Computed values

Formula	Symmetry	Case	experiment	Theory	Remark	Result
HfIrSi2	Pmma	-	-	PET-OMat-S (machine-learned potential)	-	softest optical mode frequency at q = 0 (negative if unstable) 21.62 1/cm
tetragonal LiAuCl2	P4/mmm	-	-	DFT-PBEsol	-	theoretical density 6.490 g/cm3; average nearest-neighbor distance ⟨d_NN⟩ 2.805 Å; unit cell dimension a 3.225 Å; unit cell dimension c 6.762 Å; mean bond length between the Au site and its 8 nearest neighbours 2.911 Å
tetragonal SrPdZnGe2	I-4m2	-	-	DFT-PBE	-	unit cell dimension a 4.358 Å; unit cell dimension c 10.74 Å; theoretical density 6.591 g/cm3; average nearest-neighbor distance ⟨d_NN⟩ 2.735 Å; shortest Zn nearest-neighbour distance 2.583 Å; longest Zn–neighbour distance in the first coordination sphere 2.583 Å
rhombohedral CoAg2Al2	R-3m	AFM stacking of FM (0001) layers	-	DFT-PBE	-	density of electronic states g(E) within roughly 0.4 eV on either side of the Fermi level 0.531 states/eV per atom; maximum atom-resolved spin moment 0.631 μB; relative energy (reference: run with ferromagnetic initial moments) 6.35 meV per Co atom
tetragonal InAlP2	P-4m2	ε_biax = +0.5% in the (001) plane	-	CHGNet 0.3.0+D3(BJ) (machine-learned potential)	-	volume 22 Å³/atom
orthorhombic Ti2TaVS8	Cmm2	-	-	DFT-r2SCAN	doubtful: it includes the strain energy of another functional's geometry	enthalpy of formation -1.2 eV atom⁻¹
cubic InTe	Fm-3m	-	-	DFT-PBEsol	-	density of electronic states g(E) within roughly 0.2 eV on either side of the Fermi level 0.451 states/eV per atom; average v_F 10.26 10⁵ m/s
tetragonal VMoN2	P4/mmm	at a pressure of 9 GPa	-	DFT-PBEsol	-	unit cell dimension a 2.950 Å; unit cell dimension c 4.151 Å; theoretical density 8.041 g/cm3; average nearest-neighbor distance ⟨d_NN⟩ 2.076 Å; shortest Mo nearest-neighbour distance 2.076 Å; longest Mo–neighbour distance in the first coordination sphere 2.086 Å
cubic YbAu2In	Fm-3m	-	-	LDA (VWN)	-	density of electronic states g(E) within roughly 0.2 eV on either side of the Fermi level 1.156 states/eV per atom; average v_F 3.406 10⁵ m/s
rhombohedral RbIF2	R-3m	at the lattice parameters of CsIF2	-	PBE0	-	theoretical VBM–CBM gap 4.8 eV
rhombohedral HfCrNO	R3m	-	-	DFT-PBEsol	-	unit cell dimension a 3.108 Å; unit cell dimension c 14.63 Å; theoretical density 10.60 g/cm3; average nearest-neighbor distance ⟨d_NN⟩ 2.077 Å
CuInS2	I-42d	on the lattice of CuGaS2	-	DFT-PBEsol	-	average nearest-neighbor distance ⟨d_NN⟩ 2.232 Å; mean bond length between the In site and its 4 nearest neighbours 2.397 Å
rock-salt HfN	-	-	-	r2SCAN+SOC	-	density of electronic states g(E) within roughly 0.2 eV on either side of the Fermi level 0.292 states/eV per atom; average v_F 11.01 10⁵ m/s
cubic FeAl	Pm-3m	ε_biax = -1.2% in the (001) plane	-	CHGNet 0.3.0 (machine-learned potential)	without LO-TO splitting	top zone-centre optical mode 253 1/cm
In2SeS	P-6m2	-	-	SevenNet-0+D3(BJ) (machine-learned potential)	without LO-TO splitting	top zone-centre optical mode 284 1/cm
ScLuO3	R3c	-	-	DFT-PBE	-	volume 13 Å³/atom
rhombohedral AgGaOTe	R3m	at the lattice parameters of AgGaOSe	-	SCAN	-	density of electronic states g(E) within roughly 0.2 eV on either side of the Fermi level 0.343 states/eV per atom
monoclinic AsGaAl2N4	Pm	-	-	HSEsol	-	theoretical minimum direct band gap 1.953 eV
B1 AgCl	-	under +4.5% shear between [001] and [110]	unstrained AgCl (Fm-3m): electron mass 0.43 m_e (polaron)	DFT-PBE	-	effective mass of electrons 0.27 m_e
CdZnSnO4	Pmma	-	-	DFT-r2SCAN	-	Voigt–Reuss–Hill shear modulus 53.76 GPa; E_VRH 144.3 GPa; Poisson's ratio (Voigt–Reuss–Hill average) 0.342; isotropic aggregate V_P 5.798 km s⁻¹; polycrystalline transverse sound velocity 2.839 km s⁻¹
rhombohedral NaAsF6	R-3	-	-	SevenNet-0 (machine-learned potential)	-	volume 15 Å³/atom
monoclinic Al2AsN	Cm	ε_biax = +0.5% in the (010) plane	-	SevenNet-l3i5 (machine-learned potential)	-	strain-induced change in total energy 0.373 meV per atom; half-trace of the in-plane stress tensor (compression negative) 0.745 GPa
hexagonal WMo3S8	P-6m2	-	-	TASK	doubtful	effective mass of electrons 0.68 m_e
tetragonal BaAl2ZrO6	P4/mmm	-	-	HSE06@PBE	-	theoretical minimum direct band gap 4.075 eV
rhombohedral CrZrCN	R3m	ε_biax = -0.5% in the (0001) plane	-	DFT-PBE	not the ground state	density of electronic states g(E) within roughly 0.2 eV on either side of the Fermi level 0.549 states/eV per atom; average v_F 3.122 10⁵ m/s; spin polarisation of the electronic states near the Fermi level 51.39 %; maximum atom-resolved spin moment 2.104 μB
orthorhombic Cs2Pb2Cl5Br	Cmmm	under +4.5% shear between [010] and [100]	-	PBE0@PBE	-	theoretical VBM–CBM gap 3.2 eV
hexagonal NaLiSO4	P6_3	-	-	DFT-r2SCAN	-	harmonic average of the effective mass of holes over crystal directions 3.178 m_e
mixed-valence perovskite CsAuCl3	-	uniaxial strain ε = +0.8% along [001]	-	HSE06@PBE	-	theoretical VBM–CBM gap 1.1 eV
MoO2	-	isolated sheet, isotropic in-plane strain of +2%	-	SevenNet-0 (machine-learned potential)	-	strain-induced change in total energy 4.695 meV per atom; average in-plane stress (tensile positive) 1.253 N/m
θ-Al2Cu	I4/mcm	-	-	DFT-r2SCAN	-	density of electronic states g(E) within roughly 0.4 eV on either side of the Fermi level 0.315 states/eV per atom
tetragonal Hf2VC3	I4/mmm	-	-	WC	-	volume 11 Å³/atom
monoclinic TiV3Co4Si4	Pm	uniaxial strain ε = -0.8% along [100]	-	DFT (LDA)	-	density of electronic states g(E) within roughly 0.4 eV on either side of the Fermi level 0.775 states/eV per atom